Q: What does DFT-r2SCAN give for CaHf2W2S6 (space group P4/mmm) (under 15 GPa)?
A: The density of states N(E) averaged over approximately E_F ± 0.4 eV is 0.354 states/eV per atom.

Q: What does DFT-r2SCAN give for Ru5NiGe3Si3 (space group Imm2) (uniaxial strain ∥ [010]: +2.4%, transverse dimensions constant)?
A: The density of states N(E) averaged over approximately E_F ± 0.4 eV is 0.404 states/eV per atom, the E_strain is 6.930 meV/atom and the applied uniaxial stress (σ > 0 for tension) is 7.082 GPa.

Task: estimate the DFT-r2SCAN result for Cu6Al5 (space group C2/c) (+3% equibiaxial strain in (001), other strain components zero).
Answer: density of states N(E) averaged over approximately E_F ± 0.4 eV 0.332 states/eV per atom

Q: What does PBE+D3(BJ) give for NbMo3S3Se2Te3 (space group Pm) (remark: doubtful)?
A: The density of states N(E) averaged over approximately E_F ± 0.4 eV is 0.298 states/eV per atom.

Q: What does DFT-PBE give for Ti4Ni4GeSi3 (space group Pm) (+2.25% shear deformation between [010] and [001])?
A: The density of states N(E) averaged over approximately E_F ± 0.4 eV is 0.533 states/eV per atom.

Q: What does DFT (LDA) give for Si3C2Ge (space group P3m1)?
A: The density of states N(E) averaged over approximately E_F ± 0.4 eV is 0.170 states/eV per atom.

Q: What does DFT-PBE give for TiNb3Ru8 (space group P-4m2) (on the lattice of TiNb3Co8)?
A: The density of states N(E) averaged over approximately E_F ± 0.4 eV is 0.922 states/eV per atom.

Task: estimate the DFT-r2SCAN result for Co3S4 (space group Fd-3m) (+1.5% (110) biaxial strain).
Answer: density of states N(E) averaged over approximately E_F ± 0.4 eV 0.670 states/eV per atom

Task: estimate the DFT-PBE result for TaNbC2 (space group P-6) (-1% biaxial strain in the (10-10) plane).
Answer: density of states N(E) averaged over approximately E_F ± 0.4 eV 0.531 states/eV per atom

Task: estimate the DFT (LDA) result for RbAg4In6 (space group P-6m2) (under 2 GPa).
Answer: density of states N(E) averaged over approximately E_F ± 0.4 eV 0.322 states/eV per atom

Q: What does r2SCAN+rVV10 give for RuCo2NiSi8 (space group Cm)?
A: The density of states N(E) averaged over approximately E_F ± 0.4 eV is 0.325 states/eV per atom.

Task: estimate the DFT-PBEsol result for Ga4Al2N3As3 (space group P3m1) (-3% equibiaxial strain in (0001), other strain components zero).
Answer: density of states N(E) averaged over approximately E_F ± 0.4 eV 0.126 states/eV per atom, E_strain 21.63 meV/atom and mean in-plane stress σ_∥ (positive = tensile) -7.366 GPa

Task: estimate the WC result for MoAl2 (space group I41/amd) (under 4 GPa).
Answer: density of states N(E) averaged over approximately E_F ± 0.4 eV 0.769 states/eV per atom

Task: estimate the DFT (LDA) result for Hf2Ti5IrSi8 (space group Pm) (+3.6% (010) biaxial strain).
Answer: density of states N(E) averaged over approximately E_F ± 0.4 eV 0.537 states/eV per atom

Q: What does DFT-r2SCAN give for Ba3Zr2Te7 (space group I4/mmm)?
A: The density of states N(E) averaged over approximately E_F ± 0.4 eV is 0.146 states/eV per atom.

Task: estimate the DFT-PBEsol result for Hf3WO8 (space group Amm2) (remark: doubtful).
Answer: density of states N(E) averaged over approximately E_F ± 0.4 eV 0.366 states/eV per atom